Simulation summary

Task: estimate the PET-OMat-S (machine-learned potential) result for Ni$_{5}$Zn [P6/mmm] (remark: without LO-TO splitting).
Answer: ω$_{max}$(Γ) 412 1/cm

Task: estimate the rVV10 result for PtHf$_{2}$S$_{6}$ [C2/m] (at 6 GPa) (remark: doubtful).
Answer: conduction-band effective mass 0.44 m0

Q: What does GGA-PBEsol give for Nb$_{4}$Hf$_{3}$N$_{7}$ [C2/m]?
A: The compression modulus is 291 GPa.

Q: What does GGA-PBEsol give for InB5AsSb5 [P3m1]?
A: The electronic density of states near the Fermi level (within about 0.4 eV) is 0.112 states/eV per atom.

Task: estimate the LDA result for Tl2SnCl6 [Fm-3m] (-0.75% biaxial strain in the (001) plane).
Answer: conduction-band effective mass 0.35 m0

Task: estimate the AM05 result for Sn$_{6}$N$_{6}$TeS$_{2}$ [P$\bar{3}$1m].
Answer: electronic density of states near the Fermi level (within about 0.4 eV) 0.240 states/eV per atom

Q: What does r²SCAN give for MoHf$_{4}$Ge$_{3}$ [I4/mcm]?
A: The V/N is 18 A^3/atom.

Task: estimate the rMS-RPBEl result for Pd4Ag2ZnGa [P4/mmm] (on the lattice of Pd4Ag2ZnHg).
Answer: electronic density of states near the Fermi level (within about 0.2 eV) 0.289 states/eV per atom

Q: What does r²SCAN give for Pt5Cu2Al7 [Cmmm] (-2.4% biaxial strain in the (001) plane)?
A: The d$_{max}$ from Cu to its first coordination shell is 2.824 angstrom and the relative change in the (001) interplanar spacing is 3.619 %.

Task: estimate the RPA@r²SCAN result for LiYO$_{2}$ [P6$_{3}$/mmc].
Answer: formation energy per atom -3.1 eV atom⁻¹

Task: estimate the r²SCAN result for Sr2Au3Ag4 [Fmmm].
Answer: electronic density of states near the Fermi level (within about 0.2 eV) 0.319 states/eV per atom

Task: estimate the r²SCAN result for Co$_{2}$Fe$_{2}$Mn$_{3}$ [Fmmm].
Answer: d$_{max}$ from Fe to its first coordination shell 2.982 angstrom